Computed values

formula, space group, theory, net magnetic moment μ [Bohr magnetons per atom]
B20 CrSi, -, PBE, 0.15
Mn3O8, P-3, r2SCAN+U, 0.45
Ca2Rh6B3, Pmm2, r2SCAN, 0.00
BaSr2F6, I4/mmm, PBE0, 0.00
Rb2Li3AlSe4, C222, HSEsol, 0.00
RbCoCrF6, F-43m, r2SCAN, 0.67
Mg2CdBi2, P3m1, PBEsol, 0.00
Ti3MoC2Se2, P3m1, PBE, 0.00
MoMn2Co3As3, Imm2, r2SCAN, 0.89
NaBaAlF6, F-43m, PBE, 0.00
La2SbAs, R-3m, r2SCAN, 0.00
ZrSi3C4, P3m1, PBE, 0.00